| Compound | System | Method | Remark | Quadrupole coupling C_Q of ⁶⁷Zn [MHz] | Field-gradient asymmetry η |
|---|---|---|---|---|---|
| amorphous InGaZnO4 | Zn atom (bonded to 4 O at 1.98 to 2.01 Å), defect-free, quenched sample 2 | r²SCAN | such values missed their lab check; a learned potential made the glass | 16.2 | 0.76 |